[PBEsol] IrRhIn2 (Fm-3m): average volume per atom = 16.4 Å^3/atom
[HSE06] NbTaSi (I4/mmm): average volume per atom = 16.6 Å^3/atom
[HSE06] MoIrSi (Imma): average volume per atom = 13.9 Å^3/atom
[PBEsol] SiSn (P6_3mc): average volume per atom = 26.9 Å^3/atom
[HSE06] Sr2Ru2NiIrAs4 (C222): average volume per atom = 19.4 Å^3/atom
[PBEsol] NaTlCdTe2 (C2/m): average volume per atom = 32.2 Å^3/atom
[PBEsol] In3BN2P2 (P-4m2): average volume per atom = 16.6 Å^3/atom
[r2SCAN+D3(BJ)] TiSn2S6 (P-31m): average volume per atom = 22.0 Å^3/atom